(010) orthorhombic Ni2CuAl4 surface (space group #38), 6.9 Å thick layer / r²SCAN+rVV10 / mean density of states in a window of roughly ±0.2 eV centred on EF: 0.450 states/eV per atom
monoclinic Sr2Na4SeS3 (space group #8) / DFT-r2SCAN / conduction-band effective mass: 0.29 m0
orthorhombic Ti3B4 (space group #71), Br at the B position (Br_B) (3-fold site), x_Br = 12.5% / DFT-PBEsol / mean density of states in a window of roughly ±0.4 eV centred on EF: 0.305 states/eV per atom
monoclinic CaRu2Ga5 (space group #12) / LDA (VWN) / mean density of states in a window of roughly ±0.4 eV centred on EF: 0.478 states/eV per atom